DFT results

compound; space group; functional; cell length a [Å]; cell parameter along the c axis [Å]; expt.
zinc orthogermanate; R-3; AM05; 14.292; 9.526; a = 14.19, c = 9.46 Å (R-3)